First-principles data

| Crystal | Case | Functional | Remark | Result |
|---|---|---|---|---|
| amorphous SiO<sub>2</sub> with 4.1 OH/nm² | band of the C-C stretch of CH bonded to two C and Hf (2 modes per cell) at the reacting site after the step O-H* + (O)2Hf(C5H5)(NMe2)* → (O)3Hf(C5H5)* + HNMe2 (earlier: HfCp(NMe2)3 binds at O-H and loses NMe2 as HNMe2, then the grafted group loses NMe2 as HNMe2 to another O-H), 1.5 nm² per periodic cell | DFT-PBEsol | not checked against measurements; one small patch, and a learned potential made the glass; the product may have lower forms; rough, from few k-points | infrared intensity (per cell, summed over both in-plane directions) 0.4 km/mol |
| H-terminated Si(100)-(2×1) (one H per dimer atom) | band of the antisymmetric C-H stretch of CH3 bonded to O (6 modes per cell) at the reacting site after the step Si-H* + Hf(OMe)4 → Si-Hf(OMe)3* + MeOH, 1.2 nm² per periodic cell | rev-vdW-DF2 | not checked against measurements; the product may have lower forms | infrared intensity (per cell, field normal to the surface) 54 km/mol |